Calculated properties

BaZn3ScGaO7 in P63mc, #186, (11-20) face, terminated by half a plane of Zn2O4, with BaZnScGaO3 beneath
functional: r2SCAN
surface energy γ: 1.22 J/m2

Mg2In2Se5 in P-3m1, #164, selenium on the indium site
functional: r2SCAN+rVV10 with HSE06 band edges
ZPL (e⁻ capture at q = 0): 0.55 eV
lattice relaxation energy for electron capture by the 0 charge state: 0.57 eV
⟨ħω⟩ (e⁻ capture, initial q = 0): 21 meV
lower limit of the Huang-Rhys parameter for electron capture at q = 0: 27.1
classical electron capture barrier ΔEb (initial charge 0): 0.00 eV

gallium(III) arsenide (GaAs), sulfur atom occupying an arsenic lattice site paired with a silicon atom occupying an arsenic lattice site
functional: HSE06
E_bind (S_As^• + Si_As′ ⇌ (S_As-Si_As)^×, > 0 is attractive): 0.30 eV

NiSb3 in Im-3, (211) surface, ending in Sb over half a plane of Sb and Ni2Sb2
functional: r2SCAN
E_vac − EF: 4.54 eV

tungstenite (tungsten disulphide) in P63/mmc, #194, sulfur on the tungsten site
functional: DD-RSH-CAM
ε(0/-1) − Ev: 0.95 eV
Ec − ε(0/-1): 0.67 eV

CaZnFe(AsO4)2(O2) in P-1, #2, (0 1 0) face, O-terminated, with Fe (out of CaFe) and O beneath, from the bulk band edges
functional: HSE06
electron affinity: 6.18 eV

CuAuGa2O4 in P-6m2, #187, self-trapped hole polaron
functional: r2SCAN
remark: no self-trapped carrier was found
polaron binding energy: 0.00 eV

alpha-silver difluoride in Pbca, #61, (0 0 1) face, F-terminated, with Ag beneath
functional: r2SCAN
Δz of surface F (positive away from the slab center): -0.05 angstrom